Simulation summary

At the PET-OMat-S (machine-learned potential) level, CrMgRbBr6 (#149) shows a lowest optical phonon at the zone centre (negative if imaginary) of 43.29 cm⁻¹. At the GGA-PBEsol level, MgZn4Se4Te (Imm2) shows a hole mass (harmonic mean over directions) of 0.278 m_e, a shear modulus (Hill average) of 23.89 GPa, a Young's modulus (Hill average) of 62.98 GPa, a Poisson's ratio (Hill average) of 0.318 and a longitudinal speed of sound in a polycrystal of 4.228 km/s. At the optB88-vdW level, Va_Pt⁰ in Cu3Pt2 (#84) (40-atom cell) shows a density of states within about 0.4 eV of the Fermi level of 0.601 states/eV per atom. According to HSEsol, Va_Ag⁰ in InAgMg3 (#221) (30-atom cell) has a density of states within about 0.4 eV of the Fermi level of 0.296 states/eV per atom. According to r²SCAN, Zn3CdMg3O7 (#8) has a lattice constant a of 10.85 Å, a lattice constant b of 3.270 Å and a lattice constant c of 9.793 Å. At the HISS level, the (110) surface of Nb3Ru4Al (P4/mmm) (10.8 Å film) shows a density of states within about 0.2 eV of the Fermi level of 0.365 states/eV per atom. According to GGA-PBEsol, Va_Zr⁰ (4-fold site) in Zr4SiC2 (#11) (28-atom cell) has a density of states within about 0.4 eV of the Fermi level of 0.527 states/eV per atom. At the HSE level, scrutinyite (PbO2) shows a computed widest gap near the Fermi level of 0.203 eV and a computed gap between filled and empty levels of 0.203 eV. In the lab, PbO2 (β, P42/mnm) shows an optical gap of 1.7 eV.